DFT results

HSE06 run on cubic yttria, aluminum dopant on an yttrium site next to a nitrogen dopant on an oxygen site (AlY–NO), charge +2, spin 1/2, on the Y site with 6 O at a mean 2.28 Å, about C1 symmetry, nucleus: Al with 3 O at 1.78 to 1.81 Å and 1 N at 1.92 Å, part of the defect, 1.92 Å from the atom with the most spin finished: net spin on the atom (in its Voronoi cell) = 0.000 electrons, net s spin on the atom (in its PAW sphere) = -0.003 electrons, net p spin on the atom (in its PAW sphere) = -0.004 electrons, net d spin on the atom (in its PAW sphere) = 0.001 electrons
r2SCAN run on non-crystalline In-Ga oxide of metal composition In:Ga = 1:5, O atom (neighbours Ga at 1.89 Å (which has 4 O), Ga at 1.92 Å (4 O), Ga at 1.94 Å (4 O)), quenched, defect-free, sample ID 4 (remark: not checked against measurements; a learned potential made the glass) finished: initial-state O 1s binding-energy shift (relative to its element's mean in the defect-free film) = 1.01 eV
rev-vdW-DF2 run on reaction Co(acac)2(g) + CH3CH2OH(g) → Co(s) + CH3CHO(g) + 4 C2H4(g) + 2 CO2(g), acac: acetylacetonate (remark: this method missed its lab check, putting depositions too far uphill) finished: electronic reaction energy = 2.88 eV, reaction free energy with each gas at 1 bar (200 °C) = -1.28 eV, reaction free energy with each gas at 1 bar (300 °C) = -2.06 eV, reaction free energy with each gas at 1 bar (400 °C) = -2.83 eV
rev-vdW-DF2 run on Rh(CH2CHCH2)3 adsorbate on Rh(111) finished: zero-point energy change on adsorption = -0.15 eV, net Bader charge on the adsorbate = 0.12 e, work function change on adsorption (one adsorbate per 1.57 nm²) = -1.12 eV
r²SCAN on HSE06 geometries run on 4H-SiC (P63mc), S on Si's site, 4H polytype, charge -1, spin 1/2, on the quasi-cubic site of Si, about Cs symmetry, nucleus: C with 4 Si at 1.88 to 1.92 Å, 3.14 Å from the atom with the most spin finished: net spin on the atom (in its Voronoi cell) = 0.013 electrons
HISS run on diamond cubic silicon (Fd-3m), iridium at a substitutional site (IrSi), spin state with total moment 1 μB for defect charge 0 and 0 μB for defect charge -1 (remark: such values missed their lab check) finished: vertical emission energy if radiative (electron capture at charge 0) = 0.12 eV, vertical photoionization energy (electron release from charge -1) = 0.47 eV, vertical emission energy if radiative (hole capture at charge -1) = 0.95 eV, vertical photoionization energy (hole release from charge 0) = 1.30 eV
PBEsol run on diamond-cubic Ge (Fd-3m), In on Ge's site next to Si on Ge's site, at the measured lattice, charge -1, C3v symmetry, local vibrational mode: the highest of 2, 2-fold degenerate finished: harmonic wavenumber (64-site cell, one k-point) = 390 cm-1
HSE06 on r²SCAN geometries run on non-crystalline Ga-Zn oxide of metal composition Ga:Zn = 5:1, Ga atom (bonded to 4 O; 3.61 Å from the defect) at interstitial H (charge +1; as a hydroxyl; nearest metals Ga at 2.4 Å, Zn at 2.6 Å, Ga at 2.6 Å, Zn at 3.1 Å and Ga at 3.1 Å) (remark: such values missed their lab check; a learned potential made the glass; includes a lasting rearrangement of the glass) finished: quadrupole coupling C_Q of ⁷¹Ga = 13.4 MHz